DFT results

* reaction Ru(hfac)2* + O* → Ru(hfac)* + CF3C(O)2CHC(CF3)O* on Ru(0001), hfac: hexafluoroacetylacetonate: harmonic transition-state theory on optB88-vdW//rev-vdW-DF2 (remark: the same calculation in rev-vdW-DF2 missed its lab check on barriers; close to its periodic image, so may depend on the cell's size; only an estimate, as no saddle converged) base-10 logarithm of the per-site forward rate constant in s⁻¹ at 200 °C and unit coverages -19.2, base-10 logarithm of the per-site forward rate constant in s⁻¹ at 300 °C and unit coverages -13.3, base-10 logarithm of the per-site forward rate constant in s⁻¹ at 400 °C and unit coverages -9.2, base-10 logarithm of the per-site reverse rate constant in s⁻¹ at 300 °C and unit coverages 0.3
* quartz (silica) (space group P3₂21, no. 154), C_O–P_Si center, charge 0, spin 1/2, about C1 symmetry, nucleus: C with 1 P at 1.64 Å and 1 Si at 1.77 Å, part of the defect and with the most spin: DFT-HSE06 A_iso(¹³C) 58.1 MHz, anisotropic ¹³C HFC A_aniso (A∥ = A_iso + 2A_aniso) 65.7 MHz, net unpaired spin inside the atomic Voronoi polyhedron 0.786 electrons, atomic s spin population ρ_s (PAW sphere) 0.021 electrons, atomic p spin population ρ_p (PAW sphere) 0.366 electrons
* wurtzite GaN with Zn on 8.33% of the cation sites and Ti on 8.33% of the cation sites, (0001) film at +2% biaxial strain, one quasi-random Ga40Zn4Ti4N48 cell: DFT (LDA) (remark: the same calculation in r2SCAN+rVV10 missed its lab check) optical dielectric constant normal to the c-axis 6.29, ε_zz^∞ (z ∥ c) 6.56
* amorphous Ga-Zn mixed oxide with a molar Ga-to-Zn ratio of 5:1, 12 O atoms (those within 4 Å of the defect) at an O vacancy (charge +2; the missing O was bonded to 1 Ga and 2 Zn; nearest metals Ga at 2.3 Å, Zn at 2.9 Å, Ga at 2.9 Å, Zn at 2.9 Å and Ga at 3.3 Å): DFT-r2SCAN (remark: not checked against measurements; a learned potential made the glass; without the cell's charged background, about 0.2 eV higher per unit of positive charge) average initial-state O 1s core-level binding energy shift relative to the same atoms in the defect-free structure 0.20 eV
* Si(001)-(2×1)-H surface with SB steps (unrebonded), reaction SiCl2(g) + H* → SiHCl2* (insertion in a surface bond) at a surface Si atom at a step's edge, periodic surface cell, 4.73 nm²: ωB97M-V//r2SCAN+rVV10 (remark: not checked against measurements) pre-reaction adsorption energy, negative when bound -0.41 eV, energy change on going from the separated reactants to the product -1.54 eV
* wurtzite BeO (space group P63mc), Hf on Be's site: DFT-HSE06 Hf–O nearest-neighbour bond length for charge +2 1.91 Å, distance of the Hf atom from the lattice site, charge +2 0.15 Å, Hf–O nearest-neighbour bond length for charge +1 1.93 Å, distance of the Hf atom from the lattice site, charge +1 0.25 Å, Hf–O nearest-neighbour bond length for charge 0 2.02 Å, distance of the Hf atom from the lattice site, charge 0 0.32 Å
* amorphous In-Zn mixed oxide with a molar In-to-Zn ratio of 1:2, In atom (neighbours O at 2.08, 2.08, 2.10 and 2.36 Å; H at 1.96 and 2.10 Å; nearest metal Zn at 2.96 Å; 1.91 Å from the defect) at an O vacancy holding two H (charge +1; as two H on metals; the missing O was bonded to 1 In and 3 Zn; nearest metals Zn at 1.7 Å, In at 1.9 Å, Zn at 2.2 Å, Zn at 2.7 Å and In at 3.2 Å): LAK on r2SCAN geometries (remark: a learned potential made the glass; this form is never the stable one in HSE06) s contribution to the local spin moment in the PAW sphere -0.006 electrons, p-electron spin moment of the atom within its PAW sphere -0.004 electrons, d component of the site-projected spin magnetisation (PAW sphere) 0.016 electrons
* Cu (111), bare, HfI4 adsorbed on a full inhibitor layer of 3-hexyne (bound by hexyne → C6H9* + ½ H2; 2.7 per nm²), less one molecule per cell,, cell footprint 1.48 nm², gas pressure set to 10 Pa: transition-state theory on r2SCAN+rVV10 (remark: not checked against measurements; the inhibitors move aside, over an unknown barrier; with estimated vibrations) log10 of the equilibrium fractional coverage by the intact molecule at 250 °C, ignoring reactions 0.0
* gaseous c-C2H4O, name: ethylene oxide: ωB97X-D3(BJ) zero-point energy 1.580 eV, smallest harmonic wavenumber 825 cm^-1, highest ν_harm 3215 cm^-1
* dual cation-doped m-Hf₀.₅Zr₀.₅O₂ (P21/c) with Gd on 6.25% and Ce on 3.12% of cation sites and charge-compensating vacancies on 1.56% of O sites, stress-free, Zr₁₅Hf₁₄Gd₂CeO₆₃ SQS supercell, one configuration: r2SCAN+rVV10 effective coordination number around Gd 6.7, mean interatomic distance from Gd to its bonded neighbors 2.291 Å, effective coordination number around Hf 6.5, mean interatomic distance from Hf to its bonded neighbors 2.121 Å, effective coordination number around Zr 6.7, mean interatomic distance from Zr to its bonded neighbors 2.144 Å
* step from cyclo[C(CCHO)CCHCHCH]* and O* (initial state) to cyclo[C(CCO)CCHCHCH]* and OH* (final state) on the Rh(211) facet: rev-vdW-DF2 TS C···H distance (bond cleavage) 1.44 Å, TS H···O distance (bond formation) 1.18 Å, ν‡ (magnitude of the imaginary frequency, fixed slab) 1370 cm^-1, net atomic Bader charges summed over the adsorbate in the transition state -1.43 e, ZPE difference between transition state and initial state -0.16 eV
* 4H-silicon carbide (space group P6₃mc, no. 186), V_Si–Fᵢ center, 4H polytype, charge 0, spin 3/2, on the hexagonal site of Si, about Cs symmetry, nucleus: Si with 4 C at 1.83 to 1.90 Å, 1.83 Å from the atom with the most spin, mean of 4 alike: PBEsol on HSE06 geometries (remark: a state with opposed spins is lower; not HSE06's ground state; the isotropic part lacks core polarization) ²⁹Si isotropic hyperfine coupling constant 9.06 MHz, b(²⁹Si) (A∥ = a + 2b) 0.01 MHz